{"formula": "orthorhombic TiPtSi₂ (010) surface", "sg": "Pmn2₁", "case": "11.1 Å thick", "xc": "BEEF-vdW", "theoretical band gap [eV]": 0.00}
{"formula": "Sc3NiZn2", "sg": "P4/mmm", "case": "(110) surface, 6.8 Å film", "xc": "HSE06", "theoretical band gap [eV]": 0.00}
{"formula": "orthorhombic Cd₃S₂Se (010) surface", "sg": "Fdd2", "case": "12.5 Å thick", "xc": "r²SCAN", "theoretical band gap [eV]": 1.81}
{"formula": "PtV2Te6", "sg": "C2/m", "case": "sheet, 2 layers", "xc": "r2SCAN+D3(BJ)-ATM", "theoretical band gap [eV]": 0.00}
{"formula": "monoclinic ordered Ga₀.₇Al₀.₃ (110) surface", "sg": "C2/m", "case": "11.5 Å thick", "xc": "HSE06", "theoretical band gap [eV]": 0.00}
{"formula": "hexagonal SrNiCuSi (11-20) surface", "sg": "P-6m2", "case": "6.1 Å thick", "xc": "GAM", "theoretical band gap [eV]": 0.00}
{"formula": "tetragonal AuTlS₂ (100) surface", "sg": "P4/mbm", "case": "11.1 Å thick", "xc": "r2SCAN+SOC", "theoretical band gap [eV]": 0.23}
{"formula": "Sc₄TiSb₅", "case": "slab model of the (001) surface, slab thickness ca. 14 Å, Miller indices {100} in the underlying cubic lattice, Y substitution at the outermost Sc positions", "xc": "HSE06", "theoretical band gap [eV]": 0.00}
{"formula": "rhombohedral TiW₃ (0001) surface", "sg": "R-3m", "case": "3.7 Å thick", "xc": "HSE06", "theoretical band gap [eV]": 0.00}
{"formula": "hexagonal Ti₅Ru", "sg": "P6₃/mmc", "xc": "HSE06", "theoretical band gap [eV]": 0.00}
{"formula": "RuPdAl2", "sg": "Cmmm", "xc": "r²SCAN", "theoretical band gap [eV]": 0.00}
{"formula": "RuSeTe", "sg": "P213", "case": "(001) surface, 6.2 Å film", "xc": "HSE06", "theoretical band gap [eV]": 1.58}
{"formula": "Tl2PdHgCl6", "sg": "C2/m", "case": "(010) surface, 10.2 Å film", "xc": "HSE12s", "theoretical band gap [eV]": 3.18}
{"formula": "CrB-type SrGe (001) surface", "case": "6.2 Å thick", "xc": "r2SCAN+SOC", "theoretical band gap [eV]": 0.00}
{"formula": "monoclinic La₂PdIn₂ (010) surface", "sg": "C2/m", "case": "8.0 Å thick", "xc": "HSE06", "theoretical band gap [eV]": 0.00}
{"formula": "tetragonal In₂SeS₄", "sg": "I4/m", "xc": "B3LYP", "theoretical band gap [eV]": 3.13}
{"formula": "MoP", "case": "slab model of the (110) surface, with a thickness of about 8 Å", "xc": "HSE12", "theoretical band gap [eV]": 0.00}
{"formula": "ScAgGa", "case": "(100) film, about 9 Å thick ({11-20} on the underlying hexagonal axes), with Au for the outermost Ag", "xc": "AM05", "theoretical band gap [eV]": 0.00}
{"formula": "CaMg₅Sn₆", "case": "slab model of the (010) surface, ~14 Å slab cut parallel to {110} of the tetragonal parent structure, with Li occupying the outermost Mg sites", "xc": "HSE06", "theoretical band gap [eV]": 0.00}
{"formula": "tetragonal RaMnSbF", "sg": "P4/nmm", "xc": "HSE03", "remark": "not the ground state", "theoretical band gap [eV]": 0.00}
{"formula": "MgZr₂Pt", "case": "slab model of the (110) surface, ≈12 Å thick, Mg → In substitution at the outermost Mg sites", "xc": "HSE06", "theoretical band gap [eV]": 0.00}
{"formula": "monoclinic CsInBr₂ (001) surface", "sg": "C2/c", "case": "10.0 Å thick", "xc": "sX-LDA", "theoretical band gap [eV]": 2.56}
{"formula": "monoclinic KAg₃Te₂ (100) surface", "sg": "C2/m", "case": "15.7 Å thick", "xc": "PBEsol+D3", "theoretical band gap [eV]": 0.21}
{"formula": "monoclinic La₂Cu₂O₅", "sg": "C2/m", "xc": "PBEsol", "theoretical band gap [eV]": 0.00}